Calculated properties

MgSb2SiZr2 (space group P-4m2) by r2SCAN => net magnetic moment μ 0.0 μB per atom
GeLi3Rh (space group R3m) by r2SCAN+rVV10 => net magnetic moment μ 0.0 μB per atom
Ba4BiBrO2 (space group P4mm) by r2SCANh => net magnetic moment μ 0.0 μB per atom
MnO6Sr2Ta (space group I4/m) by r2SCAN+U+rVV10 => net magnetic moment μ 0.0 μB per atom
CSbSc3 (space group Pm-3m) by r2SCAN => net magnetic moment μ 0.0 μB per atom
Tb2O2Se (space group P-3m1) by PBE (remark: 4f moments left out) => net magnetic moment μ 0.0 μB per atom
Al4Ir2Mn (space group I41/amd) by r2SCAN => net magnetic moment μ 0.0 μB per atom
As2BaLiY (space group I-4m2) by HSEsol => net magnetic moment μ 0.0 μB per atom
Ca2CuO3 (space group Immm) by r2SCAN => net magnetic moment μ 0.0 μB per atom
F2Mn5O4 (space group P-4m2) by r2SCAN+U => net magnetic moment μ 0.0 μB per atom
AcAgCu2O7Ra2 (space group Pmmm) by r2SCAN => net magnetic moment μ 0.0 μB per atom
F6FeMg (space group P-1) by r2SCANh => net magnetic moment μ 0.0 μB per atom
Ca2Ge2Ni3 (space group Pmma) by r2SCAN => net magnetic moment μ 0.0 μB per atom
BiFeO3 (space group Pcca) by r2SCAN => net magnetic moment μ 0.0 μB per atom [experiment: BiFeO3 (perovskite): saturation moment per atom = 0.01 μB (in a saturating field, 5 K, weak ferromagnetism of canted antiferromagnet, epitaxial film, SQUID magnetometry)]
SrScF5 (space group Immm) by r2SCAN+rVV10 => net magnetic moment μ 0.0 μB per atom
BiO6Ra2Ta (space group R32) by HSE06 => net magnetic moment μ 0.0 μB per atom
ErS2 (space group I4/mmm) by r2SCAN (remark: 4f moments left out) => net magnetic moment μ 0.0 μB per atom
AsCeRh (space group F-43m) by r2SCAN => net magnetic moment μ 0.0 μB per atom
MgRh2Tl (space group P4/mmm) by r2SCAN => net magnetic moment μ 0.0 μB per atom
Ga8KPt4 (space group I4/m) by PBE => net magnetic moment μ 0.0 μB per atom
N2Ta2W (space group I4/mmm) by r2SCAN => net magnetic moment μ 0.0 μB per atom
AsBiEu2 (space group R-3m) by r2SCAN => net magnetic moment μ 0.0 μB per atom
Sr2MnFeO6 (space group Fm-3m) by r2SCAN => net magnetic moment μ 0.7 μB per atom
CoCsKO3 (space group Cmcm) by r2SCAN+U => net magnetic moment μ 0.0 μB per atom